Computed values

When a Si_Al center in Al1 Ga1 In2 N4 in P3m1 (1 in 4) is calculated with PBE, the cell parameter a is 3.354 Å, the length of lattice vector c is 11.09 Å, the average bond length at the dopant site (4 nearest neighbors) is 1.851 Å and the ΔV/V (per-atom volumes) is -0.234 %.